Calculated properties

r2SCAN ΔSCF on HSE06 geometries gives a Hf atom (bonded to 6 O at 1.93 to 2.23 Å and 1 H at 2.10 Å; bonded to the added H; 1.3 Å into the monoclinic HfO2 from the interface) at interstitial H (charge -1; 0.5 Å into the amorphous SiO2 from the interface) in a stack of monoclinic HfO2(001) on amorphous SiO2 (remark: atoms' shifts narrowly missed their lab check; one small model of the interface; the frozen core made Hf's shifts 21% too large in test molecules) a change in the same atom's Hf 4f binding energy on introducing the defect of -0.99 eV. HSE06 ΔSCF gives a Hf atom (bonded to 5 O at 2.04 to 2.40 Å and 1 N at 2.04 Å; bonded to the added N; 2.4 Å into the amorphous HfO2 from the interface) at an O vacancy with added N (charge -1; 1.0 Å into the amorphous HfO2 from the interface) in a stack of amorphous HfO2 on an amorphous InGa3Zn2O8 substrate (remark: atoms' shifts narrowly missed their lab check; one small model of the interface; the frozen core made Hf's shifts 21% too large in test molecules) a Hf 4f core-electron binding energy shift (ΔCEBE), zeroed at the interior average of the amorphous HfO2 film without the defect of -0.66 eV. PBEsol ΔSCF on HSE06+D3(BJ) geometries predicts that a Hf atom (bonded to 5 O at 1.92 to 2.17 Å; 2.3 Å from the defect's centre; 6.7 Å into the amorphous HfO2 from the interface) at an O vacancy (charge 0; 5.2 Å into the amorphous HfO2 from the interface) in a stack of amorphous HfO2 on monolayer WS2 (remark: atoms' shifts narrowly missed their lab check; one small model of the interface; the frozen core made Hf's shifts 21% too large in test molecules) has a Hf 4f core-electron binding energy shift (ΔCEBE), zeroed at the interior average of the amorphous HfO2 film without the defect of -0.43 eV, a hafnium 4f chemical shift excluding final-state screening, referred to the average photoemission line inside the amorphous HfO2 film without the defect of -0.17 eV and a core-hole relaxation contribution to the Hf 4f chemical shift vs. the defect-free a-HfO2 interior average of -0.26 eV. r2SCAN ΔSCF on HSE06 geometries predicts that a Hf atom (bonded to 1 H at 1.98 Å and 5 O at 2.00 to 2.16 Å; bonded to the added H; 0.9 Å into the amorphous HfO2 from the interface) at interstitial H (charge -1; 2.3 Å into the amorphous HfO2 from the interface) in a stack of amorphous HfO2 on an amorphous Al2O3 substrate (remark: atoms' shifts narrowly missed their lab check; one small model of the interface; the frozen core made Hf's shifts 21% too large in test molecules) has a change in the same atom's Hf 4f binding energy on introducing the defect of -0.58 eV. r2SCAN ΔSCF gives a Hf atom (bonded to 5 O at 1.97 to 2.23 Å; bonded to the added O; 2.6 Å into the monoclinic HfO2(001) from the electrode's outer plane) at interstitial O (0.9 Å outside the electrode's outer plane) in a stack of monoclinic HfO2(001) sandwiched between TiN(111) electrodes (remark: atoms' shifts narrowly missed their lab check; one small model of the interface; without the defect, a final state screened by an electron from the metal, up to 1 eV under the poorly screened one; a final state screened by an electron from the metal, up to 1 eV under the poorly screened one; the frozen core made Hf's shifts 21% too large in test molecules) a change in the same atom's Hf 4f binding energy on introducing the defect of 0.04 eV. HSE06 ΔSCF gives a Hf atom (bonded to 7 O at 2.01 to 2.71 Å; 2.7 Å from the defect's centre; 3.9 Å into the amorphous HfO2 from the interface) at interstitial H (charge +1; 1.8 Å into the amorphous HfO2 from the interface) in a stack of amorphous HfO2 on an amorphous InGaZn4O7 substrate (remark: atoms' shifts narrowly missed their lab check; one small model of the interface; the frozen core made Hf's shifts 21% too large in test molecules) a change in the same atom's Hf 4f binding energy on introducing the defect of 0.56 eV. r2SCAN ΔSCF gives a sulfur dopant on an oxygen site in monoclinic HfO2 (charge +4, on the O site with 3 Hf at 2.04 to 2.14 Å, atom: Hf with 6 O at 2.02 to 2.26 Å and 1 S at 2.51 Å, 2.4 Å from the defect) (remark: such values missed their lab check, which had only other elements; metastable, as the same atoms form a lower defect; the frozen core may make Hf's shifts 10 to 20% too large) a Hf 4f core-electron binding energy shift (ΔCEBE) relative to the pristine lattice of 0.72 eV, a Hf 4f BE shift due to initial-state effects, relative to the perfect lattice of 0.84 eV and a final-state contribution to the Hf 4f core-level shift relative to the perfect crystal of -0.12 eV. r2SCAN ΔSCF on HSE06 geometries predicts that a Hf atom (bonded to 6 O at 2.02 to 2.23 Å; 5.7 Å from the defect's centre; 4.8 Å into the amorphous Hf0.5Zr0.5O2 from the SiO2/Hf0.5Zr0.5O2 interface nearest the channel's upper face) at interstitial H (charge +1; 1.4 Å into the amorphous Hf0.5Zr0.5O2 from the SiO2/Hf0.5Zr0.5O2 interface nearest the channel's lower face) in a stack of Hf0.5Zr0.5O2/SiO2 on Si(001) (remark: atoms' shifts narrowly missed their lab check; one small model of the interface; without the defect, a final state kept from drawing electrons into an empty level; a final state kept from drawing electrons into an empty level; the frozen core made Hf's shifts 21% too large in test molecules) has a change in the same atom's Hf 4f binding energy on introducing the defect of -0.06 eV. r2SCAN ΔSCF on HSE06+D3(BJ) geometries predicts that a Hf atom (bonded to 6 O at 1.99 to 2.21 Å and 1 Cl at 2.64 Å; bonded to the added Cl; 2.3 Å into the amorphous HfO2 from the interface) at an O dangling bond (backed by two Hf) with Cl in place of the O (charge 0; 0.9 Å into the amorphous HfO2 from the interface) in a stack of a-HfO2-coated WSe2 monolayer (remark: atoms' shifts narrowly missed their lab check; one small model of the interface; the frozen core made Hf's shifts 21% too large in test molecules) has a Hf 4f core-electron binding energy shift (ΔCEBE), zeroed at the interior average of the amorphous HfO2 film without the defect of -0.09 eV. LAK ΔSCF on r2SCAN geometries gives a Hf atom (bonded to 6 O at 2.01 to 2.74 Å and 1 W at 3.22 Å; 2.0 Å from the defect's centre; 2.6 Å into the monoclinic HfO2(010) from the electrode's outer plane) at an O vacancy (1.9 Å into the monoclinic HfO2(010) from the electrode's outer plane) in a stack of monoclinic-phase HfO2(010) capacitor with W(110) electrodes and 5.6 excess O atoms per nm² (remark: atoms' shifts narrowly missed their lab check; one small model of the interface; a final state screened by an electron from the metal, up to 1 eV under the poorly screened one; the shift's zero is unsure by a few tenths of an eV; the frozen core made Hf's shifts 21% too large in test molecules) a Hf 4f CLS vs. the average BE 3–5.5 Å from the metal in defect-free m-HfO2(010) of -0.86 eV.